1. oxygen vacancy near the a-HfO₂/a-Al₂O₃ interface, layer: amorphous Al₂O₃, distance from interface 2: 0.5 Å, bonded atoms: 2 Al + 1 Hf: HSE06 (remark: one site in one model; the glass itself may hold the carrier; this method missed its lab check) trap energy E_T − E_V for the 0/-2 transition, with respect to the a-HfO₂ valence band 4.96 eV, energy from the 0/-2 transition level up to the amorphous HfO₂ CBM 0.60 eV, trap energy E_T − E_V for the 0/-2 transition, with respect to the a-Al₂O₃ valence band 4.73 eV, energy from the 0/-2 transition level up to the amorphous Al₂O₃ CBM 0.70 eV
2. oxygen vacancy near the a-HfO₂/a-SiO₂ interface, d_int = 1.2 Å (in a-HfO₂, from interface #1): r²SCAN (remark: one site in one model; a metastable level in HSE06; the same calculation in HSE06 missed its lab check) trap energy E_T − E_V for the +1/0 transition, with respect to the a-HfO₂ valence band 2.97 eV